Calculated properties

BeCO3 [Ama2, orthorhombic] by G₀W₀@r2SCAN, before the exciton → calculated G₀W₀ quasiparticle gap (excitonic effects neglected) 10.29 eV
GaNaCs2H6 [Fm-3m, cubic] by G₀W₀@r2SCAN, before the exciton → calculated G₀W₀ quasiparticle gap (excitonic effects neglected) 3.14 eV
orthorhombic AlLuO3 by G₀W₀@r2SCAN, before the exciton → calculated G₀W₀ quasiparticle gap (excitonic effects neglected) 8.68 eV
Cs2(N3)Br [I4/mmm] by G₀W₀@r2SCAN, before the exciton → calculated G₀W₀ quasiparticle gap (excitonic effects neglected) 6.82 eV
GaP3O9 [Cc, monoclinic] by G₀W₀@r2SCAN, before the exciton → calculated G₀W₀ quasiparticle gap (excitonic effects neglected) 8.98 eV
Li6NbPS8 [F-43m] by G₀W₀@r2SCAN, before the exciton → calculated G₀W₀ quasiparticle gap (excitonic effects neglected) 5.40 eV
MgSiF6 [I4/m] by G₀W₀@r2SCAN, before the exciton → calculated G₀W₀ quasiparticle gap (excitonic effects neglected) 13.38 eV
ZrNCl [P2_13, cubic] by G₀W₀@r2SCAN, before the exciton → calculated G₀W₀ quasiparticle gap (excitonic effects neglected) 3.66 eV
SnLi2Cs2O4 [P-1, triclinic] by G₀W₀@r2SCAN, before the exciton → calculated G₀W₀ quasiparticle gap (excitonic effects neglected) 5.31 eV
GaLuN2 [P3m1, trigonal] by G₀W₀@r2SCAN, before the exciton → calculated G₀W₀ quasiparticle gap (excitonic effects neglected) 2.94 eV
Sr4LiB3N6 [Im-3m, cubic] by G₀W₀@r2SCAN, before the exciton → calculated G₀W₀ quasiparticle gap (excitonic effects neglected) 3.95 eV
VLa2LiO6 [R-3, rhombohedral] by G₀W₀@r2SCAN, before the exciton → calculated G₀W₀ quasiparticle gap (excitonic effects neglected) 3.28 eV